Calculated properties

crystal & system & method & remark & gas-phase electronic energy term in the Gibbs free energy barrier ΔG‡ at 25 °C [kJ mol⁻¹] & continuum solvation component of the Gibbs free energy barrier at 25 °C [kJ mol⁻¹] & ΔZPVE term in ΔG‡ (25 °C) [kJ mol⁻¹] & thermal enthalpy part of the Gibbs energy barrier at 25 °C [kJ mol⁻¹] & entropic component of the activation free energy (−TΔS, 25 °C) [kJ mol⁻¹] \\
\hline
silicon oxidation by aqueous H2O2 in the cluster approximation (Si-Si bond of SiH2(OH)-Si(SiH3)3) & explicit solvation by 3 extra waters, 1 molar etchant, oxidation in more than one elementary step & ωB97M-V/SMD//B3LYP-D4 & this method missed its lab check & -15.9 & 41.5 & 3.8 & -2.1 & 58.7 \\
the aqueous cleavage of the Zn-O bond of Zn(OH)(H2O)2-OZn(OH)(H2O)2 (a cluster model of an oxide of In, Ga, Zn or Sn, such as IGZO or ITO) by H2O2 (keeping its O-O bond) & 3 further explicit waters, etchant at 1 mol/L, a path on which the metal first binds the new group & ωB97M-V/SMD//B3LYP-D4 & this method missed its lab check; the metal has fewer neighbors than in many solids, so may react far more easily than its film; the metal may hold too few waters; ωB97M-V's barriers on metals are below measured ones; forms with a further bridge, which can be much lower, were left out & 43.2 & -6.4 & -5.9 & 1.2 & -3.9 \\
breaking of the Si-N bond in a cluster model of SiBN, Si(OH)3-NHBH2, on reaction with H3PO4 in the aqueous phase & 1 M etchant, +3 explicit H2O, direct reaction, no adduct formed & ωB97M-V/SMD//B3LYP-D4 & this method missed its lab check; ωB97M-V's Si-N barriers are far below those from measured etch rates & -46.2 & 74.3 & 13.7 & -2.8 & 60.4 \\
aqueous-phase rupture of the Ti–N linkage in Ti(OH)3-NH2, a molecular model of surface-oxidised titanium nitride, by H2O2 whose O–O bond stays unbroken & pathway with the entering group first bound to the metal, at 1 M etchant with 3 more explicit waters & ωB97M-V/SMD//B3LYP-D4 & this method missed its lab check; the metal has fewer neighbors than in many solids, so may react far more easily than its film; the metal may hold too few waters; ωB97M-V's barriers on metals are below measured ones & 53.4 & 14.3 & -9.5 & 1.9 & -6.7 \\
the aqueous cleavage of the In-N bond of [In(OH)3-NH2]⁻ (a cluster model of InN in an alkali) by water & 3 further explicit waters, in pure water, hydrolysis & ωB97M-V/SMD//B3LYP-D4 & this method missed its lab check; the metal has fewer neighbors than in many solids, so may react far more easily than its film; the metal may hold too few waters; ωB97M-V's barriers on metals are below measured ones & 27.8 & 8.0 & -4.1 & 0.9 & -3.8 \\
the aqueous cleavage of the Ti-N bond of Ti(NH2)3-NHTi(NH2)3 (a cluster model of a nitrogen-rich nitride of Ti) by HF2⁻ & 3 further explicit waters, etchant at 1 mol/L, a path on which the metal first binds the new group & ωB97M-V/SMD//B3LYP-D4 & this method missed its lab check; the metal has fewer neighbors than in many solids, so may react far more easily than its film; the metal may hold too few waters; ωB97M-V's barriers on metals are below measured ones; forms with a further bridge, which can be much lower, were left out & -39.2 & 95.6 & -11.9 & -0.4 & 1.4 \\
oxidation of the Ge–Si bond in the SiGe cluster model Ge(OH)3-SiH3 by HO2⁻ in water & explicit solvation by 3 extra waters, 1 molar etchant, oxidation in more than one elementary step & ωB97M-V/SMD//B3LYP-D4 & this method missed its lab check; ωB97M-V's barriers for Ge and SiGe are far above those from measured etch rates & 143.5 & -48.1 & -10.9 & 3.6 & -8.0 \\
aqueous GeH3-SnH3 + HF2⁻ reaction (Ge–Sn cleavage, GeSn cluster model) & 1 M etchant, +3 explicit H2O, direct reaction, no adduct formed & ωB97M-V/SMD//B3LYP-D4 & this method missed its lab check & 19.1 & 62.2 & -3.0 & 3.0 & 42.6 \\
Si(OH)F2–CH3 + H3O⁺(aq) (Si–C acid hydrolysis, low-k OSG cluster model) & 3 extra explicit H2O, [etchant] = 1 M, associative pathway & ωB97M-V/SMD//B3LYP-D4 & this method missed its lab check; probably too high, as the hydronium must stay beside the bond & 126.9 & 11.6 & -1.4 & -2.8 & 57.0 \\
the aqueous cleavage of the Si-Cl bond of SiCl3-Cl by F⁻ & 3 further explicit waters, etchant at 1 mol/L, associative path & ωB97M-V/SMD//B3LYP-D4 & this method missed its lab check; rough, as its top isn't a saddle & -20.3 & 5.1 & 4.5 & 3.9 & 46.3 \\
Si-Si bond oxidation step in aqueous H2O2 for SiH(OH)-Si on a (100)-like edge of a ten-atom cage cluster cut from bulk Si and terminated with H & explicit solvation by 3 extra waters, 1 molar etchant, oxidation in more than one elementary step & ωB97M-V/SMD//B3LYP-D4 & this method missed its lab check & -21.4 & 50.6 & 0.5 & 0.5 & 54.4 \\
Ge(GeH3)2(SiH3)-H + H2O (aqueous Ge-H cleavage, SiGe cluster model) & direct mechanism in pure water, no adduct, 3 extra explicit H2O & ωB97M-V/SMD//B3LYP-D4 & this method missed its lab check; ωB97M-V's barriers for Ge and SiGe are far above those from measured etch rates & 191.9 & -38.3 & -7.7 & -2.7 & 52.1 \\
the aqueous oxidation of the In-P bond of In(OH)2(H2O)-PH2 (a cluster model of InP) by H2O2 with H3O⁺ & 3 further explicit waters, etchant at 1 mol/L, its parts already together, multistep oxidation & ωB97M-V/SMD//B3LYP-D4 & this method missed its lab check; probably too high, as this functional overestimates saddles with a long O-O bond; the metal has fewer neighbors than in many solids, so may react far more easily than its film; the metal may hold too few waters; ωB97M-V's barriers on metals are below measured ones & 182.5 & -55.7 & -10.0 & 0.9 & -1.2 \\
the aqueous cleavage of the Si-N bond of Si(OH)3-N(SiH3)2 (a cluster model of silicon nitride) by water (helped by NH4⁺) & 3 further explicit waters, etchant at 1 mol/L, associative path & ωB97M-V/SMD//B3LYP-D4 & this method missed its lab check; ωB97M-V's Si-N barriers are far below those from measured etch rates & -18.9 & 52.1 & 4.6 & -5.4 & 66.7 \\
the aqueous cleavage of the Ga-O bond of GaF2(H2O)-OGa(OH)2(H2O) (a cluster model of Ga2O3) by water & 3 further explicit waters, in pure water, hydrolysis & ωB97M-V/SMD//B3LYP-D4 & this method missed its lab check; the metal has fewer neighbors than in many solids, so may react far more easily than its film; the metal may hold too few waters; ωB97M-V's barriers on metals are below measured ones; forms with a further bridge, which can be much lower, were left out & 28.3 & 19.8 & -6.8 & -1.6 & 1.7 \\
aqueous cleavage of the In-O bond of In(OH)2(H2O)-OGa(OH)2(H2O) (a cluster model of an oxide of In, Ga, Zn or Sn, such as IGZO or ITO) by HF with H3O⁺ & 3 additional explicit water molecules, 1 M preassociated etchant, incoming ligand binds to the metal first & ωB97M-V/SMD//B3LYP-D4 & this method missed its lab check; the metal has fewer neighbors than in many solids, so may react far more easily than its film; the metal may hold too few waters; ωB97M-V's barriers on metals are below measured ones; forms with a further bridge, which can be much lower, were left out & 62.6 & -7.4 & -2.0 & -3.9 & 7.3 \\